compound & symmetry & functional & shortest Y–Pt distance [Å] & NN Y–Y separation [Å] \\
\hline
Y8Pt intermetallic & P-62m, no. 189 & r2SCAN & 2.90 & 3.40 \\